Computed values

PBE run on orthorhombic CaFeZn (Pmc21) finished: unit cell dimension a = 3.788 angstrom, b-axis length = 8.775 angstrom, cell parameter along the c axis = 7.522 angstrom
PBE run on orthorhombic WMoO6 (Cmcm), ε_biax = -4.5% in the (001) plane finished: cell volume per atom = 13.4 A^3/atom
MACE-MPA-0 (machine-learned potential) run on CaRhO2S (P4/mmm) finished: frequency of the lowest Γ-point optical mode (negative values denote imaginary frequencies) = -286.7 cm⁻¹
PBE run on tetragonal WTa3 (P4/mmm) (remark: doubtful) finished: mean carrier speed at the Fermi energy = 5.681 10⁵ m/s
PBEsol+D3(BJ) run on orthorhombic InGaNSb (Pmm2) finished: cell volume per atom = 20.1 A^3/atom
PBEsol run on monoclinic Ta4Co6RhCu (Cm) finished: shortest Ta nearest-neighbour distance = 2.666 angstrom, longest Ta–neighbour distance in the first coordination sphere = 2.958 angstrom
CHGNet 0.3.0 (machine-learned potential) run on cubic Gd2RuMnO6 (Fm-3m) finished: frequency of the lowest Γ-point optical mode (negative values denote imaginary frequencies) = -314.6 cm⁻¹
PBE run on trigonal InGaPAs (P3m1) finished: cell volume per atom = 25.2 A^3/atom